DFT results

Formula	Symmetry	experiment	Functional	ΔE_f [eV atom⁻¹]
TiGe2O6	P42/mnm	-	r2SCAN+U+rVV10	-2.37
Sr2ScF7	P21/c	-	r2SCAN meta-GGA	-4.28
ilmenite-type LiNbO3	R-3	LiNbO3 (hexagonal, R3c): formation enthalpy = -1365.2 kJ/mol (298 K)	HSE06 hybrid DFT	-2.63
O5PSb	P2_12_12_1	-	r2SCAN meta-GGA	-1.93
BaY2O2	I4/mmm	-	r2SCAN+rVV10	-2.53
La2O4Sr	Fd-3m	-	HSE06 hybrid DFT	-3.25
La3Ir2O	C2/c	-	r2SCAN meta-GGA	-1.48
La2O7Ti2 pyrochlore	-	-	r2SCAN meta-GGA	-3.58
Sc4Ni4Ge7	I4/mmm	-	r2SCAN meta-GGA	-0.65
Fe2Mn5	C2/c	-	r2SCAN meta-GGA	0.08
As2Ni4Pr	P4_2/mnm	-	r2SCAN meta-GGA	-0.58
GeO4Zr	I4_1/amd	-	r2SCAN meta-GGA	-2.78
Mg3O6Ru	R-3	-	r2SCAN meta-GGA	-2.12
Ag2O3Ti	C2/c	-	r2SCAN meta-GGA	-1.73
BaO3Zn2	Cmc2_1	-	HSEsol	-1.98
Bi2CoTm6	P-62m	-	r2SCAN meta-GGA	-0.53